{"compound": "SeO3", "space_group": "Cmcm", "system": "at 4 GPa", "method": "HSE06+BSE", "binding energy of the lowest zero-momentum exciton [eV]": 1.970, "first bright exciton energy EX [eV]": 2.940}